DFT results

Crystal & Space group & Theory & Result \\
\hline
BaRhInSn & R3m & r2SCAN & main component Vzz of the EFG tensor at In 8.82 ×10²¹ V/m²; asymmetry parameter η of the In EFG tensor 0.00; absolute value of the nuclear quadrupole coupling constant of indium 165 MHz; In NQR frequency ν_NQR (highest line) 27.5 MHz; main component Vzz of the EFG tensor at Sn 14.2 ×10²¹ V/m²; asymmetry parameter η of the Sn EFG tensor 0.00 \\
YFe5 & F-43m & r2SCAN & main component Vzz of the EFG tensor at Y 0.00 ×10²¹ V/m² \\